{"compound": "Tl2HfI4Cl2", "space_group": "C2/m", "method": "r²SCAN+rVV10", "mean Bader basin volume (Tl) [Å³]": 32.8, "mean Bader basin volume (Hf) [Å³]": 12.9, "mean Bader basin volume (I) [Å³]": 43.4, "mean Bader basin volume (Cl) [Å³]": 29.8}
{"compound": "ScMgCuAg", "space_group": "F-43m", "method": "r²SCAN", "mean Bader basin volume (Sc) [Å³]": 11.7, "mean Bader basin volume (Mg) [Å³]": 6.2, "mean Bader basin volume (Cu) [Å³]": 23.9, "mean Bader basin volume (Ag) [Å³]": 28.3}
{"compound": "AgCu3Mn4O12", "space_group": "Im-3", "method": "r²SCAN+U", "mean Bader basin volume (Ag) [Å³]": 13.6, "mean Bader basin volume (Cu) [Å³]": 8.9, "mean Bader basin volume (Mn) [Å³]": 6.6, "mean Bader basin volume (O) [Å³]": 10.1}
{"compound": "La6IrIn2", "space_group": "P-62m", "method": "r²SCAN", "mean Bader basin volume (La) [Å³]": 29.1, "mean Bader basin volume (Ir) [Å³]": 32.4, "mean Bader basin volume (In) [Å³]": 41.0}
{"compound": "Nb2VW", "space_group": "Fm-3m", "method": "r²SCAN", "mean Bader basin volume (Nb) [Å³]": 16.0, "mean Bader basin volume (V) [Å³]": 12.5, "mean Bader basin volume (W) [Å³]": 21.9}
{"compound": "HoVB4", "space_group": "Pbam", "method": "r²SCAN", "mean Bader basin volume (Ho) [Å³]": 13.2, "mean Bader basin volume (V) [Å³]": 9.1, "mean Bader basin volume (B) [Å³]": 9.3}
{"compound": "SrGeWO6", "space_group": "P312", "method": "r²SCAN", "mean Bader basin volume (Sr) [Å³]": 17.6, "mean Bader basin volume (Ge) [Å³]": 6.1, "mean Bader basin volume (W) [Å³]": 8.7, "mean Bader basin volume (O) [Å³]": 14.7}
{"compound": "RaAg2O4", "space_group": "I4_1/a", "method": "r²SCAN", "mean Bader basin volume (Ag) [Å³]": 15.3, "mean Bader basin volume (Ra) [Å³]": 26.7, "mean Bader basin volume (O) [Å³]": 13.3}
{"compound": "PbFe(BO3)2", "space_group": "R-3", "method": "r²SCAN+U", "mean Bader basin volume (Pb) [Å³]": 17.2, "mean Bader basin volume (Fe) [Å³]": 7.5, "mean Bader basin volume (B) [Å³]": 1.6, "mean Bader basin volume (O) [Å³]": 13.3}
{"compound": "BaMg4Zn", "space_group": "Pmma", "method": "r²SCAN", "mean Bader basin volume (Ba) [Å³]": 33.0, "mean Bader basin volume (Mg) [Å³]": 19.3, "mean Bader basin volume (Zn) [Å³]": 53.2}
{"compound": "C30H26F8S2", "space_group": "P-1", "method": "r²SCAN+rVV10", "mean Bader basin volume (C) [Å³]": 8.7, "mean Bader basin volume (H) [Å³]": 6.7, "mean Bader basin volume (S) [Å³]": 23.7, "mean Bader basin volume (F) [Å³]": 15.4}
{"compound": "La4Rh3Pt", "space_group": "Pmm2", "method": "r²SCAN", "mean Bader basin volume (La) [Å³]": 22.0, "mean Bader basin volume (Rh) [Å³]": 25.5, "mean Bader basin volume (Pt) [Å³]": 27.7}